DFT-PBEsol run on UB2 [P6/mmm], interstitial Cu finished: net cell magnetic moment change ΔM for one added Cu atom = 0.00 μ_B